{"compound": "CsTlCu2Cl4 (1 0 0) surface", "space_group": "I222, #23", "system": "7.4 Å thick film", "method": "r²SCAN+D3(BJ)-ATM", "electron affinity (EA) [eV]": 2.4}